DFT results

Formula  Space group  System  Theory  Remark  Formation energy [eV per atom]
hexagonal intermetallic Au2CuSn3  P-6m2  -  r2SCAN meta-GGA  -  -0.10
monoclinic In4AlGaPAs5  Cm  -  SCAN  doubtful: it includes the strain energy of another functional's geometry  -0.37
PtIr2PdGe2Si2  Pm  -  WC  doubtful: it includes the strain energy of another functional's geometry  -0.59
rhombohedral BiSbSe3  R3m  nanosheet, layer number N = 1  DFT (PBE)  doubtful: it includes the strain energy of another functional's geometry  -0.31